Simulation summary

[r2SCAN on r2SCAN+rVV10 geometries] pristine NiSi(010) in the Pnma setting with b as the smallest lattice parameter, C atom (bonded to 3 H and Al) of intact adsorbed AlMe2(OiPr), surface coverage 0.44 nm⁻² (remark: the thin slab distorts; the surface is metastable, as it has a lower form; at best metastable, as a reacted form is lower): Bader charge on C in the ground state = -0.73 e, Bader charge of C with the core hole (hole charge included) = -1.35 e, Bader electron gain ΔN of the adsorbate in response to core ionization (overestimates the transferred charge) = 0.33
[r2SCAN on r2SCAN+rVV10 geometries] bare AlN(10-10), C atom (in C5H2F5O2; bonded to O and 2 C, and to N of the surface) of reacted hexafluoroacetylacetone (enol) (split into C5H2F5O2 (on Al and N) and F (on Al)), coverage 1.08 per nm² (remark: other products may be lower): Bader charge on C in the ground state = 0.93 e, Bader charge of C with the core hole (hole charge included) = -0.11 e, Bader electron gain ΔN of the adsorbate in response to core ionization (overestimates the transferred charge) = 0.72
[r2SCAN on r2SCAN+rVV10 geometries] bare 4H-SiC(11-20), surface C atom (bonded to 3 Si, and to Hf of the adsorbate; level with the adsorbate-free surface's top heavy atom) beside intact adsorbed HfCl4, coverage 0.93 per nm²: Bader charge on C in the ground state = -2.56 e, Bader charge of C with the core hole (hole charge included) = -2.27 e
[r²SCAN] HfZrO4 (HZO) in Pc, (C_O–Mg_Hf) defect complex, polar orthorhombic phase, Hf and Zr in alternate (001) planes, charge -2, on the O site with 2 Hf at 2.04 to 2.14 Å and 1 Zr at 2.17 Å, atom: C with 1 O at 1.53 Å, 2 Zr at 2.13 to 2.47 Å, 1 Hf at 2.18 Å and 1 Mg at 2.21 Å, part of the defect: ground-state Bader charge of C = -1.00 e
[r2SCAN on r2SCAN+rVV10 geometries] bare Cu(111), C atom (bonded to N and 3 C; one of 2 alike) of intact adsorbed W(NtBu)2(NMe2)2, coverage 0.67 per nm²: Bader charge on C in the ground state = 0.41 e, Bader charge of C with the core hole (hole charge included) = -0.67 e, Bader electron gain ΔN of the adsorbate in response to core ionization (overestimates the transferred charge) = 0.53, full span of initial-state C 1s XPS shifts within the set of like atoms (highest − lowest) = 0.25 eV
[r2SCAN on r2SCAN+rVV10 geometries] fluorine-passivated Si(100)-2×1 surface with a single F on every dimer atom, C atom (in C4H10Al; bonded to 3 H and C; one of 2 alike) of reacted AlEt3 (split into C4H10AlF (with F from the slab, on F) and C2H5 (on Si)), surface coverage 0.85 nm⁻² (remark: other products may be lower): Bader charge on C in the ground state = 0.13 e, Bader charge of C with the core hole (hole charge included) = -1.06 e, Bader electron gain ΔN of the adsorbate in response to core ionization (overestimates the transferred charge) = 0.09, full span of initial-state C 1s XPS shifts within the set of like atoms (highest − lowest) = 0.08 eV
[r2SCAN on r2SCAN+rVV10 geometries] clean Ru(0001), C atom (bonded to 3 H and O; one of 3 alike) of intact adsorbed Si(nPr)(OMe)3, surface coverage 0.63 nm⁻²: Bader charge on C in the ground state = 0.41 e, Bader charge of C with the core hole (hole charge included) = -0.65 e, Bader electron gain ΔN of the adsorbate in response to core ionization (overestimates the transferred charge) = 0.43, full span of initial-state C 1s XPS shifts within the set of like atoms (highest − lowest) = 0.11 eV
[r2SCAN on r2SCAN+rVV10 geometries] bare MgO (100) substrate, C atom (bonded to 3 H and C; one of 3 alike) of intact adsorbed AlEt3, surface coverage 0.71 nm⁻²: Bader charge on C in the ground state = 0.09 e, Bader charge of C with the core hole (hole charge included) = -1.06 e, Bader electron gain ΔN of the adsorbate in response to core ionization (overestimates the transferred charge) = 0.10, full span of initial-state C 1s XPS shifts within the set of like atoms (highest − lowest) = 0.13 eV
[r2SCAN on r2SCAN+rVV10 geometries] fluorinated monoclinic HfO2(001), with 7.6 bridging F per nm², C atom (bonded to H, 2 C and Ru; one of 7 alike) of intact adsorbed Ru(EtCp)2, coverage 0.95 per nm² (remark: one of several forms of this termination; the surface is metastable, as it has a lower form): Bader charge on C in the ground state = -0.04 e, Bader charge of C with the core hole (hole charge included) = -1.24 e, Bader electron gain ΔN of the adsorbate in response to core ionization (overestimates the transferred charge) = 0.07, full span of initial-state C 1s XPS shifts within the set of like atoms (highest − lowest) = 0.24 eV
[r2SCAN on r2SCAN+rVV10 geometries] amorphous SiO2 with 4.1 OH per nm², C atom (in C3H7O2V; bonded to 3 H and C; one of 2 alike) of the adsorbed product of the step O-H* + O-VO(OiPr)2* → (O)2VO(OiPr)* + iPrOH (earlier: VO(OiPr)3 binds at O-H and loses OiPr as iPrOH), coverage 0.69 per nm² (remark: one small patch, and a learned potential made the glass; the surface is metastable, as it has a lower form; the product may have lower forms): Bader charge on C in the ground state = 0.07 e, Bader charge of C with the core hole (hole charge included) = -1.09 e, Bader electron gain ΔN of the adsorbate in response to core ionization (overestimates the transferred charge) = 0.14, full span of initial-state C 1s XPS shifts within the set of like atoms (highest − lowest) = 0.24 eV
[r2SCAN on r2SCAN+rVV10 geometries] chlorinated α-Al2O3(0001), with 5.1 terminal Cl and 5.1 bridging OH per nm², C atom (in C4H10AlO; bonded to 3 H and C; 0.6 Å above the adsorbate-free surface's top heavy atom) of the adsorbed product of the step O-H* + AlMe2(OiPr) → O-AlMe(OiPr)* + CH4, coverage 0.73 per nm² (remark: the product may have lower forms): Bader charge on C in the ground state = -0.01 e, Bader charge of C with the core hole (hole charge included) = -1.13 e, Bader electron gain ΔN of the adsorbate in response to core ionization (overestimates the transferred charge) = 0.12
[r2SCAN on r2SCAN+rVV10 geometries] bare Ir(111), C atom (bonded to 3 H and C; one of 4 alike) of intact adsorbed Zr(NEtMe)4, coverage 0.63 per nm² (remark: a charge-transfer final state, so the main line may lie higher): Bader charge of C with the core hole (hole charge included) = -1.10 e, Bader electron gain ΔN of the adsorbate in response to core ionization (overestimates the transferred charge) = 0.51
[r2SCAN on r2SCAN+rVV10 geometries] clean Co(0001), C atom (bonded to 3 H and N; one of 2 alike) of intact adsorbed HNMe2, surface coverage 1.19 nm⁻²: Bader charge on C in the ground state = 0.28 e, Bader charge of C with the core hole (hole charge included) = -0.82 e, Bader electron gain ΔN of the adsorbate in response to core ionization (overestimates the transferred charge) = 0.37
[r2SCAN on r2SCAN+rVV10 geometries] Ge(100)-p(2×2) (clean, buckled dimers), C atom (bonded to 2 H, O and C; one of 4 alike) of intact adsorbed Si(OEt)4, surface coverage 0.78 nm⁻²: Bader charge on C in the ground state = 0.48 e, Bader charge of C with the core hole (hole charge included) = -0.57 e, Bader electron gain ΔN of the adsorbate in response to core ionization (overestimates the transferred charge) = 0.13, full span of initial-state C 1s XPS shifts within the set of like atoms (highest − lowest) = 0.29 eV
[r2SCAN on r2SCAN+rVV10 geometries] β-Si3N4(0001) with 6.0 NH2 and 6.0 NH per nm², C atom (in C4H13N2Si; bonded to 2 H, N and C; one of 2 alike) of the adsorbed product of the step N-SiH2(NEt2)* + NH2 → N-SiH(NH2)(NEt2)* + H (earlier: SiH2(NEt2)2 binds at N-H and loses NEt2 as HNEt2), coverage 0.67 per nm² (remark: the product may have lower forms): Bader charge on C in the ground state = 0.41 e, Bader charge of C with the core hole (hole charge included) = -0.74 e, Bader electron gain ΔN of the adsorbate in response to core ionization (overestimates the transferred charge) = 0.08, full span of initial-state C 1s XPS shifts within the set of like atoms (highest − lowest) = 0.19 eV
[r2SCAN on r2SCAN+rVV10 geometries] bare (010) β-Ga2O3, C atom (in C4F5; bonded to 2 F and C, and to Ga of the surface) of reacted hexafluorobutadiene (split into F (on Ga) and C4F5 (on Ga and O)), surface coverage 0.73 nm⁻² (remark: the surface is metastable, as it has a lower form; other products may be lower): Bader charge on C in the ground state = 0.90 e, Bader charge of C with the core hole (hole charge included) = 0.23 e, Bader electron gain ΔN of the adsorbate in response to core ionization (overestimates the transferred charge) = 0.51